Computed values

Task: estimate the PBEsol + Boltzmann transport with a constant relaxation time result for LaPdSb2 [P4/nmm] (r2SCAN structure) (remark: the same calculation in r2SCAN missed its lab check on Hall coefficients for a constant mean free path; without dispersion, so weakly bound layers or chains may lie too far apart; the mean Hall coefficient's sign depends on the scattering that is assumed; so anisotropic that a polycrystal's value can lie far from the mean).
Answer: ordinary low-field Hall coefficient R_H for B ∥ a at 295 K (negative for electrons) -3.52 ×10⁻¹⁰ m³/C, R_H (ordinary, B → 0, B ∥ c, T = 295 K, negative if electron-like) -1.49 ×10⁻¹⁰ m³/C and ordinary R_H at 295 K (low-field limit, directional average, negative if electron-like) -2.84 ×10⁻¹⁰ m³/C

Q: What does r2SCAN+rVV10 give for the reaction Si2H6(g) → SiH3* + SiH3* (dissociative adsorption; the two halves go to facing atoms of two dimer rows) at whichever two nearby dimer atoms give the lowest path (bare Si and bare Si) on adsorbate-free Si(001)-(2×1) strained biaxially by −1.5% in the surface plane (2.29 nm² surface cell) (remark: not checked against measurements; a state with two lone dangling bonds may have a lower, spin-polarized form)?
A: The E_rxn (product vs. separated reactants) is -2.17 eV.